First-principles data

Crystal; Symmetry; lab value; Method; r2SCAN-calculated gap in the absence of spin-orbit effects [eV]
Na2In2ZrS6; C2/m; -; r2SCAN; 1.65
tetragonal Li2BaGeS4; I-42m; band gap 3.66 eV (tetragonal); r2SCAN; 2.58